Calculations on an O atom (bonded to 2 In, 1 Ga and 1 Zn; 3.59 Å from the defect) at interstitial H (charge -1; as a hydroxyl; nearest metals Ga at 2.6 Å, In at 2.7 Å, In at 2.7 Å, In at 2.9 Å and Zn at 3.0 Å) in low-density a-InGaZnO$_4$ model with ρ = 5.24 g·cm⁻³ with r2SCAN (remark: not checked against measurements; a learned potential made the glass; metals trap two of the electrons, and in HSE06 such forms are almost never as stable as charge +1; includes a lasting rearrangement of the glass; without the cell's charged background, about 0.2 eV higher per unit of positive charge; with the core hole its sign may differ) yield an O 1s binding energy shift in the initial-state approximation, relative to the O mean in the pristine film of 0.13 eV and an initial-state O 1s core-level shift (CLS) from the same atom's binding energy in the pristine structure of -0.04 eV.
With HSE06 ΔSCF on r2SCAN geometries, we obtain for F$_{O}$ in low quartz (O$_2$Si) (charge -1, atom: Si with 3 O at 1.67 to 1.74 Å, 1 F at 1.72 Å and 1 Si at 2.41 Å, 1.2 Å from the defect) (remark: such values missed their lab check; the frozen core may make Si's shifts 10 to 20% too large) a ΔBE(Si 2p) vs. defect-free bulk of -1.89 eV.